MS-PBEl run on TiPd (P21/m), (010) surface, 9.0 Å film finished: DOS within ~0.2 eV of E_F = 1.270 states/eV per atom
M06-SX run on Cd3Hg4ZnTe8 (Pm), neutral Te vacancy (site 6 of 8), 32-atom cell finished: calculated widest band gap in the vicinity of the Fermi level = 1.065 eV, calculated highest occupied to lowest unoccupied eigenvalue gap = 1.065 eV